At the optPBE-vdW level, W₂Ge₃ [I4/mmm, no. 139] shows a volume of 16 Å³ per atom. According to MACE-MPA-0 (machine-learned potential), In₃Ti [I4/mmm, no. 139] (remark: without LO-TO splitting) has a top zone-centre optical mode of 160 cm⁻¹. At the PET-MAD-S 1.6 (machine-learned potential) level, AlIn₄As₄Sb [R3m, no. 160] shows a bulk modulus of 55 GPa. According to LDA, Zn₂SSe [P4̄m2, no. 115] (at 4.5 GPa) has a volume of 19 Å³ per atom.